Computed values

## cubic BaPtP(100) slab (space group P2_13)
r2SCAN+rVV10 results
workfunction: 3.08 eV

## Ru2Si (space group Pnma), (013) surface
DFT (r2SCAN) results
workfunction: 4.82 eV

## hexagonal Ra3ScPo2S3(21-30) slab (space group P6_3/mcm)
r2SCAN+rVV10 results
workfunction: 2.35 eV

## tetragonal Li2Nb8Rh7Pt2(001) slab (space group I4/mmm)
r2SCAN+rVV10 results
workfunction: 3.17 eV

## monoclinic Ba2Pd2P2H(100) slab (space group P2_1)
DFT (r2SCAN) results
workfunction: 1.46 eV

## cubic LaNi4In(110) slab (space group F-43m), spin-restricted
DFT (r2SCAN) results
workfunction: 3.81 eV

## hexagonal Li2Pd(21-30) slab (space group P6/mmm)
DFT (r2SCAN) results
workfunction: 3.16 eV

## tetragonal SrCu2Si2(112) slab (space group I4/mmm)
DFT (r2SCAN) results
workfunction: 3.85 eV

## CeTh3 (space group Pm-3m), (111) surface
DFT-PBE results
workfunction: 3.41 eV

## orthorhombic Ca2DySi3(010) slab (space group Cmcm)
DFT (r2SCAN) results
workfunction: 1.90 eV

## tetragonal TbCo2Si2(103) slab (space group I4/mmm), spin-restricted
DFT (r2SCAN) results
workfunction: 4.12 eV

## hexagonal LaY(10-12) slab (space group P6_3/mmc)
DFT-PBE results
workfunction: 3.03 eV

## rutile-type tantalum dioxide(100) slab
DFT (r2SCAN) results
workfunction: 4.42 eV

## tetragonal CsHf3Sb2(001) slab (space group P4/mmm)
r2SCAN+rVV10 results
workfunction: 1.88 eV

## tetragonal BaYbSbH(001) slab (space group P4/nmm)
r2SCAN+rVV10 results
workfunction: 1.64 eV

## hexagonal La2In(10-10) slab (space group P6_3/mmc)
r2SCAN+rVV10 results
workfunction: 3.06 eV